Hg2SeS [P-4m2, tetragonal], 1/1 superlattice by SG4 -> bulk modulus 55 GPa
Ga3In3P4As2 [C222, orthorhombic], 2/2 superlattice by r²SCAN -> theoretical band gap 1.03 eV
Ni3PtCo2 [P3m1, trigonal] by r²SCAN -> net moment 1.03 μB/atom
SnAlAg2Co4 [P4/mmm, tetragonal], 2/2 superlattice by r²SCAN (remark: doubtful: it relaxed to a cell whose proportions differ from the given one's by over 8%) -> volume 13.9 Å³/atom
Ru3V2Ge2 [R3m, rhombohedral] by TM -> density of states within about 0.4 eV of the Fermi level 0.275 states/eV per atom
Ru3Ti2Sb2 [R3m, rhombohedral] by MACE-MPA-0 (machine-learned potential) -> volume 16.8 Å³/atom
Li2MnCl4 [Cmmm] by HSE06 -> net moment 0.71 μB/atom
AuTi2 [I4/mmm, tetragonal] by PBEsol -> density of states within about 0.4 eV of the Fermi level 0.766 states/eV per atom, shear modulus (Hill average) 54.67 GPa, Young's modulus (Hill average) 146.2 GPa, elastic constant C11 225.0 GPa, elastic constant C12 79.65 GPa, elastic constant C13 141.0 GPa
SnZn2Co2Ge [Amm2, orthorhombic], 1/1 superlattice by SCAN (remark: doubtful: it includes the strain energy of another functional's geometry) -> energy of formation -0.02 eV/atom
BiCs2SbTe4 [Pm, monoclinic], 1/1 superlattice by PBEsol+D3(BJ) (remark: doubtful: it includes the strain energy of another functional's geometry) -> energy of formation -0.61 eV/atom
ε-Ag3Sn [Pmmn] by BEEF-vdW (remark: doubtful: it includes the strain energy of another functional's geometry) -> energy of formation 0.01 eV/atom; vs measured: formation enthalpy = -16.8 kJ/mol (298 K)
BiLaLiNaSe4 [Pm, monoclinic], 2/2 superlattice by PET-OMat-S (machine-learned potential) -> energy of formation -1.23 eV/atom
Ni6SnSb [Fm-3m], 1 + 1 superlattice by r²SCAN -> energy of formation -0.13 eV/atom
BaSrSe4Te2 [P21], 2 + 2 superlattice by MACE-MPA-0 (machine-learned potential) -> volume 30.2 Å³/atom
Pt2CrV [P4/mmm, tetragonal], 3/3 superlattice by MACE-MPA-0 (machine-learned potential) -> energy of formation -0.36 eV/atom
AlNbO4 [Fd-3m] by MS2 (remark: doubtful: it includes the strain energy of another functional's geometry) -> energy of formation -2.67 eV/atom